When a free-standing (100) slab of tetragonal (P42/nmc) Hf0.5Zr0.5O2 with 6 cation layers (indices defined for lattice constants 3.6, 3.6, 5.2 Å, hafnium and zirconium occupying alternate planes, nothing adsorbed) is calculated with PBEsol on r2SCAN+rVV10 geometries (remark: not checked against measurements; the film left that phase as it relaxed, and what it became depends on the search), the slab energy in excess of the bulk crystal divided by the total area of both surfaces is 1.176 J/m², the energy above the bulk monoclinic (P21/c) polymorph is 560.4 meV per cation and the magnitude of the vacuum-level offset between the two faces is 0.00 eV. When a substrate-free HfO2 film with a thickness of 5 cation layers, cut parallel to the (111) plane of the polar Pca21 crystal (P ∥ c, 4 HF(ads) per face, 45 Å² cell) is calculated with r2SCAN+rVV10 (remark: not checked against measurements; includes the effect of the field from its faces' net charge), the surface excess energy per unit area relative to the parent crystal and gaseous HF at 0 K, averaged over both sides is -0.783 J/m², the ΔE vs. bulk m-phase (P21/c) and free HF at 0 K is -174.8 meV per cation and the E_ads per HF on the clean slab (negative if exothermic) is -1.785 eV.